{"compound": "CsCoO2 (cesium cobalt oxide)", "space_group": "P4/nmm", "method": "r2SCAN+rVV10", "remark": "not the ground state; doubtful: it relaxed to a cell whose proportions differ from the given one's by over 8%", "formation energy [eV/atom]": -1.39}
{"compound": "Ga3Al2AsSb4", "space_group": "Imm2", "method": "LDA", "remark": "doubtful: it includes the strain energy of another functional's geometry", "formation energy [eV/atom]": -0.16}
{"compound": "Co2NiCu3Sn6 intermetallic", "space_group": "R-3", "method": "r2SCAN+rVV10", "formation energy [eV/atom]": -0.02}
{"compound": "Cs2ZrCl6", "space_group": "P-3m1", "method": "HSE06", "formation energy [eV/atom]": -2.16, "experiment": "Cs2ZrCl6 (Fm-3m): formation enthalpy -1992 kJ/mol (298 K)"}